Simulation summary

Compound; Case; Functional; Remark; E_B(N 1s) (adsorbate-free surface E_vac = 0, calibrated to one experimental line) [eV]; ΔE_B(N 1s) relative to the substrate line [eV]
amorphous Si3N4 with surface densities of 4.3 F per nm² and 4.3 NH per nm²; "surface N atom (bonded to H, N and Si; 2.6 Å below the adsorbate-free surface's top heavy atom) beside adsorbed atomic O, coverage 0.86 × 10¹⁴ cm⁻²"; PBEsol ΔSCF on r2SCAN+rVV10 geometries; "its lab check passed, but had no case like this; one small patch, and a learned potential made the glass; the surface is metastable, as it has a lower form; a bond of the surface opens"; 404.35; 1.41